Simulation summary

Formula  Symmetry  System  Method  Remark  Result
Ba0.5Sr1.5SiO4  Pnma  random alloy  HSE06 hybrid DFT  The cell didn't keep the structure that is given, since the atoms of one kind of site moved 0.33 Å together, so its values are those of a distorted form  theoretical band gap 6.30 eV
PtOF₂  Pca2₁  -  r2SCAN+rVV10 with HSE06 band edges  -  p type limit above valence band 0.11 eV; n type limit below conduction band -0.22 eV
Zr2Ga  I4/mcm  neutral Zr vacancy, Zr-rich  r2SCAN meta-GGA  ends as Ga on Zr's site beside a vacancy of Ga  formation energy 3.03 eV
AgGaP₂Se₆  P-31c  Se-site vacancy, under the most favorable growth conditions for the defect  r2SCAN+rVV10 with HSE06 band edges  -  formation energy with Fermi level at valence band top (charge 0) 0.54 eV; formation energy with Fermi level at valence band top (charge -1) 2.19 eV
BaAg(001) surface  Pnma  Ba termination above Ag  r2SCAN meta-GGA  -  outer atoms move out from slab middle (Ba) 0.14 Å
Ti2Pt2SnSi  Pm  P on Si's site, site 1b at 0.12 0.5 0.88  r2SCAN with HSE06 band edges  further charges may be stable  transition level above valence band (+1/0) 1.42 eV; transition level below conduction band (+1/0) 0.02 eV
NiCu₃(0001) surface  R-3m  Cu termination above Ni  r2SCAN meta-GGA  -  work function 4.93 eV
PdSe₀.₂₅S₀.₇₅  P4₂/m  random-alloy phase  r2SCAN meta-GGA  -  volume 18.0 Å³/atom